Computed values

| formula | space group | system | functional | remark | result |
|---|---|---|---|---|---|
| AuBa₂Cu | No. 225 | - | DFT-r2SCAN | - | frequency of the lowest Γ-point optical mode (negative values denote imaginary frequencies) 51.20 1/cm; e-ph coupling constant 0.643; electronic MFP λe (T = 300 K) 4.266 nm |
| CaGe2O5 | P-1 | +2% biaxial strain in the (100) plane | DFT-PBEsol | - | frequency of the lowest Γ-point optical mode (negative values denote imaginary frequencies) 95.06 1/cm |
| I₄InNaRb₂ | No. 10 | - | PET-OMAD-S+D3(BJ) (machine-learned potential) | - | frequency of the lowest Γ-point optical mode (negative values denote imaginary frequencies) 18.37 1/cm |
| FLaS₂Sr | No. 129 | - | DFT-PBEsol | - | frequency of the lowest Γ-point optical mode (negative values denote imaginary frequencies) -25.52 1/cm |
| Al₃CoGe₂Sc₃ | No. 189 | +1.5% (10-10) biaxial strain | DFT-r2SCAN | - | frequency of the lowest Γ-point optical mode (negative values denote imaginary frequencies) 168.5 1/cm |
| Cs₂Pd₂PtSe₄ | No. 69 | +0.75% (010) biaxial strain | DFT-r2SCAN | - | frequency of the lowest Γ-point optical mode (negative values denote imaginary frequencies) 43.97 1/cm; ε∞ (isotropic average) 6.369; n∞ (orientational average) 2.524 |
| CsRbV2N4 | F-43m | +2% uniaxial strain along [110], other dimensions held | DFT-PBEsol | - | frequency of the lowest Γ-point optical mode (negative values denote imaginary frequencies) 57.07 1/cm |
| BaCaLi₂P₂ | No. 164 | - | PBE0 | - | frequency of the lowest Γ-point optical mode (negative values denote imaginary frequencies) 85.69 1/cm |
| SnGe3 | Cmcm | - | DFT-PBEsol | metallic, and in good metals electrons carry most of the heat; the lattice part leaves out scattering by electrons, so may be too high | frequency of the lowest Γ-point optical mode (negative values denote imaginary frequencies) 43.94 1/cm; isotropic average of the lattice thermal conductivity tensor at 300 K 22.52 W/mK; isotopically pure lattice thermal conductivity κ_pure at 300 K, averaged over x, y and z 24.19 W/mK |
| alpha′-Ag₃In | - | strained +3.38% in shear between [001] and [110] | PET-MAD-S 1.6 (machine-learned potential) | - | frequency of the lowest Γ-point optical mode (negative values denote imaginary frequencies) 90.64 1/cm |
| IrNiCu | I4mm | at 2.5 GPa | DFT-r2SCAN | - | frequency of the lowest Γ-point optical mode (negative values denote imaginary frequencies) 143.2 1/cm |
| Hg4SSe2Te | P3m1 | - | Stillinger-Weber (force field) | - | frequency of the lowest Γ-point optical mode (negative values denote imaginary frequencies) 29.35 1/cm |